Simulation summary

Calculations on a single In adatom on the bare wurtzite ZnO(10-10) surface with transition-state theory on HSE06//r2SCAN+rVV10 with r2SCAN+rVV10's prefactor (remark: the same calculation in r2SCAN+rVV10 missed its lab check on barriers; the program warned about an electronic state) yield a hopping rate per path in the second easiest direction at 25 °C of 1.4e-11 s⁻¹, a hopping rate per path in the second easiest direction at 100 °C of 6.6e-07 s⁻¹, a hopping rate per path in the second easiest direction at 250 °C of 0.14 s⁻¹ and a hopping rate per path in the second easiest direction at 400 °C of 120 s⁻¹.

Calculations on Hf_1 on Cu(110) with transition-state theory on r2SCAN+rVV10 (remark: this method missed its lab check on barriers; the adatom is metastable, as it's lower once it enters or rearranges the surface; the adatom is partly embedded, or the surface buckles under it) yield a hopping rate per path in the second easiest direction at 25 °C of 3.7e-26 s⁻¹, a hopping rate per path in the second easiest direction at 100 °C of 1.5e-18 s⁻¹, a hopping rate per path in the second easiest direction at 250 °C of 6.9e-10 s⁻¹ and a hopping rate per path in the second easiest direction at 400 °C of 4.4e-05 s⁻¹.

With transition-state theory on r2SCAN+rVV10, we obtain for Mn_1 on Mo(211) (remark: this method missed its lab check on barriers; the slab's magnetism may be an artefact) a hopping rate per path in the second easiest direction at 25 °C of 2.2e-12 s⁻¹, a hopping rate per path in the second easiest direction at 100 °C of 1.7e-07 s⁻¹, a hopping rate per path in the second easiest direction at 250 °C of 0.062 s⁻¹ and a hopping rate per path in the second easiest direction at 400 °C of 75 s⁻¹.